{"compound": "In-Ga-O in the amorphous phase (In:Ga at. ratio 1:5)", "system": "Ga atom (bonded to 4 O at 1.82 to 1.89 Å) (the 2nd highest in coupling of 4 such), defect-free, quenched sample 4", "method": "LAK on r2SCAN geometries", "remark": "such values missed their lab check; a learned potential made the glass", "⁷¹Ga NMR quadrupolar coupling parameter C_Q [MHz]": 13.9}
{"compound": "amorphous Ga-Zn oxide (Ga:Zn = 2:1)", "system": "Ga atom (with a share of the trapped electrons; neighbours O at 1.95, 1.97 and 2.03 Å; nearest metal Zn at 2.41 Å; 1.56 Å from the defect) at an O vacancy (charge 0; the missing O was bonded to 2 Ga and 1 Zn; nearest metals Zn at 1.3 Å, Ga at 1.6 Å, Ga at 2.8 Å, Ga at 3.2 Å and Ga at 3.5 Å)", "method": "r2SCAN", "remark": "such values missed their lab check; a learned potential made the glass; includes a lasting rearrangement of the glass", "⁷¹Ga NMR quadrupolar coupling parameter C_Q [MHz]": -31.4, "asymmetry parameter η of the electric field gradient tensor": 0.19}
{"compound": "amorphous In-Ga-Zn oxide (In:Ga:Zn = 1:4:1)", "system": "Ga atom (bonded to 6 O; 3.61 Å from the defect) at interstitial H (charge -1; as a hydroxyl; nearest metals Ga at 2.5 Å, Ga at 2.6 Å, In at 2.8 Å, Ga at 2.8 Å and Ga at 3.6 Å)", "method": "LAK on r2SCAN geometries", "remark": "such values missed their lab check; a learned potential made the glass; metals trap two of the electrons, and in HSE06 such forms are almost never as stable as charge +1", "⁷¹Ga NMR quadrupolar coupling parameter C_Q [MHz]": -23.0}
{"compound": "non-crystalline Ga₂O₃", "system": "Ga atom (bonded to 4 O; 2.76 Å from the defect) at an O vacancy with one H 2.1 Å away (charge -1; as H on metal; the missing O was bonded to 3 Ga; the metals nearest to the vacant site are Ga at 1.4 Å, Ga at 1.6 Å, Ga at 2.2 Å, Ga at 3.2 Å and Ga at 3.6 Å)", "method": "LAK on r2SCAN geometries", "remark": "such values missed their lab check; a learned potential made the glass; metals trap two of the electrons; the sign means little, as η is near 1", "⁷¹Ga NMR quadrupolar coupling parameter C_Q [MHz]": 19.0}